FeCo5Ga4 (P4/mmm) ((100)-plane biaxial strain: +1.6%) was studied in r²SCAN, where its magnetic moment equals 0.62 μB/atom. NiCoSi (P4/nmm) was studied in GGA-PBEsol, where its magnetic moment equals 0.12 μB/atom. Within GGA-PBEsol, MoCo4Pt (F-43m) ((001)-plane biaxial strain: +1%) is found to have a magnetic moment of 0.51 μB/atom. Within GGA-PBEsol, VSn2 (P6_222) is found to have a magnetic moment of 0.14 μB/atom. Within GGA-PBEsol, FeGe2 (I4/mcm) (+3% uniaxial strain along [100], other dimensions held) is found to have a magnetic moment of 0.38 μB/atom. Within GGA-PBEsol, Co3AgCu3 (Imm2) is found to have a magnetic moment of 0.66 μB/atom. MnCu2Ga (P4/mmm) was studied in GGA-PBEsol (remark: not the ground state; doubtful: it relaxed to a cell whose proportions differ from the given one's by over 8%), where its magnetic moment equals 0.59 μB/atom. Mn2N (dimanganese nitride) (Pnnm) ((001)-plane biaxial strain: -1%) was studied in MS2, where its magnetic moment equals 1.53 μB/atom. V2MoSe6 (P-6m2) was studied in rev-vdW-DF2, where its magnetic moment equals 0.18 μB/atom. FeV2Si2 (P4/mbm) was studied in PBEsol+SOC, where its magnetic moment equals 0.29 μB/atom. KGdSSe (R3m) (on the lattice of KLaSSe) was studied in HSE06, where its magnetic moment equals 1.75 μB/atom. Mg2MnWO6 (P2_1/c) (ferromagnetic configuration) was studied in PBEsol+SOC, where its magnetic moment equals 0.50 μB/atom. Within LDA, BaNiS2O8 (R-3) is found to have a magnetic moment of 0.17 μB/atom. Fe4CoNi15 (P4/mmm) was studied in optPBE-vdW, where its magnetic moment equals 1.10 μB/atom. Within SCAN, Co2Sn3 (P-4c2) (remark: doubtful) is found to have a magnetic moment of 0.37 μB/atom. Within MS0, CdI2-type vanadium ditelluride ((0001)-plane biaxial strain: -1.5%) is found to have a magnetic moment of 0.46 μB/atom. Within AM05, HfNb3Co8Al4 (Pm-3m) is found to have a magnetic moment of 0.42 μB/atom. NpRh2Ge2 (I4/mmm) ((110)-plane biaxial strain: +1.5%) was studied in r²SCAN, where its magnetic moment equals 0.87 μB/atom. Within B1WC, Ca2VInAl2S8 (P-42m) is found to have a magnetic moment of 0.14 μB/atom. Mn23C6 (Fm-3m) (at 1.5 GPa) was studied in GGA-PBEsol (remark: doubtful: the cells may be in different spin or electronic states, so their differences needn't come from the stated change), where its magnetic moment equals 0.37 μB/atom. Within r²SCAN, MoCo3Pt2Ni2 (P-4m2) (at 4 GPa) is found to have a magnetic moment of 0.68 μB/atom. MnCoC2 (Pm) was studied in optPBE-vdW, where its magnetic moment equals 0.63 μB/atom. CrPt (P4/mmm) was studied in SOGGA, where its magnetic moment equals 0.00 μB/atom. Within AM05, RbIn2TiCl6 (R3) (+1.5% biaxial strain in the (0001) plane) is found to have a magnetic moment of 0.10 μB/atom. Within HSE06, FeIn2SnO6 (R-3) (collinear AFM, moments changing sign from one (10-10) plane to the next) is found to have a magnetic moment of 0.00 μB/atom. Ce2LiCuO2S2 (P21/m) was studied in GGA-PBEsol, where its magnetic moment equals 0.25 μB/atom. Within TM, Fe6CoPt2Ni (P4mm) is found to have a magnetic moment of 2.00 μB/atom. CoPt2Ni5 (I4/mmm) was studied in r²SCAN+SOC, where its magnetic moment equals 0.75 μB/atom. Within TASK, CsRb3Gd4Se8 (R-3m) is found to have a magnetic moment of 1.75 μB/atom. Cr8Co (I4/mmm) (+2.4% uniaxial strain along [100]) was studied in GGA-PBEsol, where its magnetic moment equals 0.26 μB/atom. LiNi5 (R32) was studied in LAK, where its magnetic moment equals 0.56 μB/atom. Pu2Pt2Ga (P4/mbm) was studied in PBEsol+SOC (remark: not the ground state), where its magnetic moment equals 1.82 μB/atom.